Relaxed structures from a DFT study of the reaction SiH3Cl(g) → SiH3* + Cl* (dissociative adsorption; SiH3 goes to the Ge atom and Cl to the Sn atom) at neighbouring atoms of two dimers in one row (bare Ge and bare Sn) on otherwise H-covered Ge(001)-2×1

They can include metastable forms and reference structures, such as a clean host or a free molecule. Learned potentials proposed many of the starting structures, and made any amorphous part.

A slab (ClGe111H49SiSn), relaxed in r2SCAN+rVV10 with the first 64 atoms held:
163
Lattice="16.001 0 0 0 16.001 0 0 0 27.5" pbc="T T F"
H 2 0.829 6
H 6 0.829 6
H 10.001 0.829 6
H 14.001 0.829 6
H 2 3.171 6
H 6 3.171 6
H 10.001 3.171 6
H 14.001 3.171 6
H 2 4.829 6
H 6 4.829 6
H 10.001 4.829 6
H 14.001 4.829 6
H 2 7.171 6
H 6 7.171 6
H 10.001 7.171 6
H 14.001 7.171 6
H 2 8.83 6
H 6 8.83 6
H 10.001 8.83 6
H 14.001 8.83 6
H 2 11.172 6
H 6 11.172 6
H 10.001 11.172 6
H 14.001 11.172 6
H 2 12.83 6
H 6 12.83 6
H 10.001 12.83 6
H 14.001 12.83 6
H 2 15.172 6
H 6 15.172 6
H 10.001 15.172 6
H 14.001 15.172 6
Ge 2 2 7
Ge 6 2 7
Ge 10.001 2 7
Ge 14.001 2 7
Ge 2 6 7
Ge 6 6 7
Ge 10.001 6 7
Ge 14.001 6 7
Ge 2 10.001 7
Ge 6 10.001 7
Ge 10.001 10.001 7
Ge 14.001 10.001 7
Ge 2 14.001 7
Ge 6 14.001 7
Ge 10.001 14.001 7
Ge 14.001 14.001 7
Ge 0 2 8.414
Ge 4 2 8.414
Ge 8.001 2 8.414
Ge 12.001 2 8.414
Ge 0 6 8.414
Ge 4 6 8.414
Ge 8.001 6 8.414
Ge 12.001 6 8.414
Ge 0 10.001 8.414
Ge 4 10.001 8.414
Ge 8.001 10.001 8.414
Ge 12.001 10.001 8.414
Ge 0 14.001 8.414
Ge 4 14.001 8.414
Ge 8.001 14.001 8.414
Ge 12.001 14.001 8.414
Ge 4.037 0 9.825
Ge 7.974 -0.001 9.83
Ge 15.971 0 9.822
Ge 4.024 3.999 9.817
Ge 7.96 4.002 9.82
Ge 12.033 4.003 9.821
Ge 15.971 4 9.819
Ge 4.029 7.998 9.818
Ge 7.974 8.002 9.825
Ge 12.039 8 9.821
Ge 15.974 8 9.819
Ge 4.032 12.004 9.82
Ge 7.963 12 9.827
Ge 12.03 12.001 9.826
Ge 15.969 12.003 9.82
Ge 12.025 15.998 9.83
Ge 2.002 -0.001 11.147
Ge 9.993 3.988 11.143
Ge 2 12.006 11.144
Ge 1.999 3.999 11.151
Ge 2.002 8.002 11.15
Ge 10.01 8.021 11.154
Ge 9.994 12.022 11.155
Ge 9.998 15.973 11.174
Ge 5.988 3.987 11.312
Ge 14.005 3.992 11.314
Ge 5.999 8.003 11.31
Ge 14.008 8.004 11.315
Ge 5.991 12.018 11.323
Ge 14.004 12.012 11.317
Ge 6.005 15.991 11.326
Ge 14.002 15.996 11.316
Ge 2.002 1.998 12.512
Ge 10.003 1.994 12.51
Ge 2.002 6 12.512
Ge 10.016 6.007 12.504
Ge 2.003 10.006 12.506
Ge 10.034 10.02 12.532
Ge 2.003 14.002 12.513
Ge 9.978 13.98 12.573
Ge 6.001 1.998 12.782
Ge 14.005 1.995 12.778
Ge 5.966 5.993 12.76
Ge 14.018 5.994 12.763
Ge 5.992 10.001 12.759
Ge 14.014 10.009 12.767
Ge 6.034 14.007 12.811
Ge 13.99 14.006 12.788
Ge 0.12 1.997 14.07
Ge 3.883 1.997 14.074
Ge 8.122 1.991 14.066
Ge 11.889 1.984 14.066
Ge 8.074 5.915 14.056
Ge 0.119 5.996 14.068
Ge 3.874 6 14.087
Ge 11.91 5.979 14.059
Ge 0.12 10.011 14.06
Ge 3.884 10.007 14.066
Ge 11.926 10.082 14.089
Ge 8.09 10.176 14.057
Ge 0.116 14.002 14.066
Ge 3.893 14.003 14.062
Ge 11.887 13.97 14.099
Ge 8.115 13.918 14.166
Ge 8.854 8.046 14.901
Ge 0.75 3.997 15.333
Ge 3.246 3.994 15.34
Ge 8.784 3.966 15.345
Ge 11.275 3.988 15.331
Ge 0.735 8.007 15.315
Ge 3.226 8.011 15.324
Ge 11.332 8.022 15.269
Ge 0.756 12.005 15.329
Ge 3.252 12.007 15.327
Ge 0.754 15.998 15.331
Ge 3.249 15.996 15.332
Ge 8.739 15.99 15.316
Ge 11.24 15.99 15.328
Ge 11.288 12.015 15.452
Sn 8.581 11.978 16.006
H 6.112 9.222 16.659
H 12.172 11.997 16.719
H 0.216 0 16.773
H 3.784 -0.001 16.774
H 11.777 0.023 16.771
H 8.234 0.051 16.77
H 0.211 4.001 16.774
H 3.779 3.998 16.783
H 8.234 4.001 16.779
H 11.803 4.007 16.776
H 0.207 8.006 16.761
H 3.717 8.022 16.782
H 11.617 7.988 16.78
H 0.22 11.995 16.771
H 3.791 11.997 16.77
H 8.353 8.317 16.938
Si 6.965 8.407 17.544
Cl 6.266 6.485 17.616
H 7.078 8.943 18.915

A slab (ClGe111H49SiSn), relaxed in r2SCAN+rVV10 with the first 64 atoms held:
163
Lattice="16.001 0 0 0 16.001 0 0 0 27.5" pbc="T T F"
H 2 0.829 6
H 6 0.829 6
H 10.001 0.829 6
H 14.001 0.829 6
H 2 3.171 6
H 6 3.171 6
H 10.001 3.171 6
H 14.001 3.171 6
H 2 4.829 6
H 6 4.829 6
H 10.001 4.829 6
H 14.001 4.829 6
H 2 7.171 6
H 6 7.171 6
H 10.001 7.171 6
H 14.001 7.171 6
H 2 8.83 6
H 6 8.83 6
H 10.001 8.83 6
H 14.001 8.83 6
H 2 11.172 6
H 6 11.172 6
H 10.001 11.172 6
H 14.001 11.172 6
H 2 12.83 6
H 6 12.83 6
H 10.001 12.83 6
H 14.001 12.83 6
H 2 15.172 6
H 6 15.172 6
H 10.001 15.172 6
H 14.001 15.172 6
Ge 2 2 7
Ge 6 2 7
Ge 10.001 2 7
Ge 14.001 2 7
Ge 2 6 7
Ge 6 6 7
Ge 10.001 6 7
Ge 14.001 6 7
Ge 2 10.001 7
Ge 6 10.001 7
Ge 10.001 10.001 7
Ge 14.001 10.001 7
Ge 2 14.001 7
Ge 6 14.001 7
Ge 10.001 14.001 7
Ge 14.001 14.001 7
Ge 0 2 8.414
Ge 4 2 8.414
Ge 8.001 2 8.414
Ge 12.001 2 8.414
Ge 0 6 8.414
Ge 4 6 8.414
Ge 8.001 6 8.414
Ge 12.001 6 8.414
Ge 0 10.001 8.414
Ge 4 10.001 8.414
Ge 8.001 10.001 8.414
Ge 12.001 10.001 8.414
Ge 0 14.001 8.414
Ge 4 14.001 8.414
Ge 8.001 14.001 8.414
Ge 12.001 14.001 8.414
Ge 4.037 0 9.824
Ge 7.975 -0.001 9.829
Ge 15.972 0.001 9.82
Ge 4.023 3.998 9.815
Ge 7.961 4.001 9.819
Ge 12.033 4.003 9.821
Ge 15.969 3.999 9.817
Ge 4.031 8 9.819
Ge 7.974 8.003 9.826
Ge 12.037 8.002 9.822
Ge 15.975 8 9.818
Ge 4.032 12.003 9.822
Ge 7.962 11.999 9.829
Ge 12.026 11.998 9.83
Ge 15.97 12.002 9.821
Ge 12.026 15.999 9.829
Ge 1.996 3.993 11.145
Ge 9.993 3.989 11.142
Ge 2.002 8.002 11.149
Ge 2.002 12.001 11.147
Ge 2.003 15.997 11.146
Ge 10.008 8.027 11.158
Ge 9.989 12.018 11.163
Ge 10 15.976 11.171
Ge 5.988 3.986 11.308
Ge 14.004 3.991 11.312
Ge 6 8.009 11.314
Ge 14.009 8.004 11.313
Ge 5.991 12.016 11.328
Ge 14.004 12.011 11.317
Ge 6.005 15.991 11.326
Ge 14.004 15.998 11.313
Ge 2.002 1.995 12.51
Ge 10.003 1.996 12.51
Ge 1.995 5.995 12.501
Ge 10.019 6.01 12.5
Ge 2.008 10.002 12.514
Ge 2.005 13.999 12.513
Ge 10.025 10.019 12.555
Ge 9.984 13.985 12.569
Ge 6 1.998 12.78
Ge 14.004 1.995 12.776
Ge 5.966 5.994 12.751
Ge 14.017 5.994 12.759
Ge 5.994 10.003 12.775
Ge 14.016 10.007 12.767
Ge 6.037 14.007 12.812
Ge 13.995 14.009 12.783
Ge 8.075 5.926 14.047
Ge 0.119 1.994 14.068
Ge 3.883 1.993 14.071
Ge 8.121 1.995 14.067
Ge 11.888 1.987 14.066
Ge 0.117 5.994 14.063
Ge 3.868 5.993 14.066
Ge 11.911 5.983 14.057
Ge 0.121 10.007 14.062
Ge 3.886 10 14.081
Ge 11.933 10.084 14.092
Ge 8.076 10.192 14.103
Ge 0.117 14 14.064
Ge 3.894 13.999 14.064
Ge 11.895 13.976 14.091
Ge 8.123 13.926 14.16
Ge 8.845 8.053 14.918
Ge 0.749 3.995 15.327
Ge 3.244 3.993 15.329
Ge 8.783 3.977 15.336
Ge 11.274 3.993 15.328
Ge 0.738 8 15.314
Ge 3.229 7.991 15.323
Ge 11.328 8.024 15.265
Ge 0.754 12.003 15.329
Ge 3.251 12.005 15.334
Ge 0.754 15.995 15.33
Ge 3.249 15.992 15.331
Ge 8.743 15.996 15.314
Ge 11.243 15.992 15.326
Ge 11.307 12.024 15.448
Sn 8.608 12.021 16.027
H 12.202 12.011 16.709
H 3.783 0 16.773
H 11.781 0.024 16.768
H 8.238 0.051 16.768
H 0.213 4.001 16.77
H 3.78 4.006 16.771
H 8.226 4.026 16.77
H 11.799 4.012 16.774
H 0.208 7.994 16.758
H 3.724 7.95 16.776
H 11.615 7.983 16.778
H 0.215 11.997 16.77
H 3.783 12.007 16.778
H 0.216 15.999 16.771
H 8.4 8.268 16.941
Cl 5.969 9.579 17.765
Si 7.684 8.588 18.239
H 7.352 7.303 18.885
H 8.565 9.426 19.074

A slab (ClGe111H49SiSn), relaxed in r2SCAN+rVV10 with the first 64 atoms held:
163
Lattice="16.001 0 0 0 16.001 0 0 0 27.5" pbc="T T F"
H 2 0.829 6
H 6 0.829 6
H 10.001 0.829 6
H 14.001 0.829 6
H 2 3.171 6
H 6 3.171 6
H 10.001 3.171 6
H 14.001 3.171 6
H 2 4.829 6
H 6 4.829 6
H 10.001 4.829 6
H 14.001 4.829 6
H 2 7.171 6
H 6 7.171 6
H 10.001 7.171 6
H 14.001 7.171 6
H 2 8.83 6
H 6 8.83 6
H 10.001 8.83 6
H 14.001 8.83 6
H 2 11.172 6
H 6 11.172 6
H 10.001 11.172 6
H 14.001 11.172 6
H 2 12.83 6
H 6 12.83 6
H 10.001 12.83 6
H 14.001 12.83 6
H 2 15.172 6
H 6 15.172 6
H 10.001 15.172 6
H 14.001 15.172 6
Ge 2 2 7
Ge 6 2 7
Ge 10.001 2 7
Ge 14.001 2 7
Ge 2 6 7
Ge 6 6 7
Ge 10.001 6 7
Ge 14.001 6 7
Ge 2 10.001 7
Ge 6 10.001 7
Ge 10.001 10.001 7
Ge 14.001 10.001 7
Ge 2 14.001 7
Ge 6 14.001 7
Ge 10.001 14.001 7
Ge 14.001 14.001 7
Ge 0 2 8.414
Ge 4 2 8.414
Ge 8.001 2 8.414
Ge 12.001 2 8.414
Ge 0 6 8.414
Ge 4 6 8.414
Ge 8.001 6 8.414
Ge 12.001 6 8.414
Ge 0 10.001 8.414
Ge 4 10.001 8.414
Ge 8.001 10.001 8.414
Ge 12.001 10.001 8.414
Ge 0 14.001 8.414
Ge 4 14.001 8.414
Ge 8.001 14.001 8.414
Ge 12.001 14.001 8.414
Ge 4.037 0 9.824
Ge 7.976 -0.001 9.829
Ge 15.971 0.001 9.821
Ge 4.024 3.998 9.815
Ge 7.963 4.001 9.818
Ge 12.034 4.002 9.82
Ge 15.97 3.999 9.818
Ge 4.031 8 9.819
Ge 7.975 8.003 9.825
Ge 12.036 8.002 9.823
Ge 15.973 8 9.819
Ge 4.033 12.003 9.821
Ge 7.963 12 9.828
Ge 12.024 11.998 9.83
Ge 15.967 12.002 9.821
Ge 12.026 15.999 9.829
Ge 1.997 3.995 11.146
Ge 9.996 3.988 11.139
Ge 2.001 8.001 11.147
Ge 2 12.004 11.144
Ge 2.003 15.998 11.146
Ge 10.007 8.024 11.16
Ge 9.989 12.013 11.165
Ge 10 15.975 11.172
Ge 5.989 3.986 11.306
Ge 14.005 3.992 11.314
Ge 6.001 8.008 11.312
Ge 14.007 8.005 11.316
Ge 5.993 12.017 11.325
Ge 14.002 12.01 11.319
Ge 6.005 15.992 11.325
Ge 14.003 15.998 11.315
Ge 2.001 1.996 12.511
Ge 10.002 1.995 12.51
Ge 1.997 5.997 12.504
Ge 10.019 6.004 12.497
Ge 2.001 10.004 12.507
Ge 2.004 14 12.514
Ge 10.02 10.015 12.558
Ge 9.983 13.983 12.568
Ge 5.971 5.993 12.749
Ge 6.002 1.998 12.78
Ge 14.002 1.996 12.778
Ge 14.016 5.995 12.763
Ge 6 10.004 12.77
Ge 14.01 10.007 12.772
Ge 6.037 14.009 12.808
Ge 13.992 14.007 12.786
Ge 8.081 5.927 14.039
Ge 0.118 1.995 14.069
Ge 3.884 1.995 14.07
Ge 8.121 1.999 14.067
Ge 11.886 1.987 14.068
Ge 0.119 5.995 14.066
Ge 3.874 5.992 14.066
Ge 11.908 5.983 14.057
Ge 0.12 10.008 14.063
Ge 3.885 10.004 14.062
Ge 11.925 10.078 14.1
Ge 8.078 10.192 14.109
Ge 0.116 14.001 14.065
Ge 3.896 14.003 14.062
Ge 11.89 13.974 14.096
Ge 8.121 13.927 14.155
Ge 8.837 8.048 14.936
Ge 0.751 3.996 15.329
Ge 3.246 3.993 15.33
Ge 8.779 3.981 15.338
Ge 11.271 3.994 15.33
Ge 0.742 8.002 15.316
Ge 3.234 8 15.31
Ge 11.319 8.018 15.272
Ge 0.755 12.003 15.33
Ge 3.252 12.004 15.325
Ge 0.754 15.997 15.331
Ge 3.249 15.995 15.331
Ge 8.74 15.996 15.311
Ge 11.24 15.993 15.327
Ge 11.297 12.022 15.453
Sn 8.599 12.031 16.028
H 6.013 9.655 16.625
H 12.185 12.01 16.718
H 0.218 -0.001 16.773
H 3.785 0.001 16.773
H 8.233 0.048 16.766
H 11.776 0.024 16.77
H 0.215 4.002 16.772
H 3.783 4.006 16.772
H 8.22 4.031 16.77
H 11.797 4.013 16.775
H 0.22 7.998 16.764
H 3.748 7.984 16.762
H 11.614 7.974 16.782
H 0.223 11.996 16.774
H 3.793 11.991 16.769
Cl 8.195 8.06 17.657
Si 6.48 9.227 17.959
H 5.511 8.335 18.626
H 6.878 10.353 18.821
